{"compound": "ScGa₂F₉", "space_group": "P3̄m1", "method": "HSE06", "remark": "doubtful", "direction-averaged hole mass mh (harmonic mean) [m_0]": 2.799}
{"compound": "Cs2ZnSnTe4", "space_group": "I-42m", "method": "r²SCAN", "direction-averaged hole mass mh (harmonic mean) [m_0]": 0.569, "isotropic shear modulus μ (Hill approximation) [GPa]": 9.67, "aggregate Young's modulus Y (VRH) [GPa]": 24.41, "elastic tensor component C11 [GPa]": 28.27, "elastic tensor component C12 [GPa]": 10.26, "elastic tensor component C13 [GPa]": 6.84}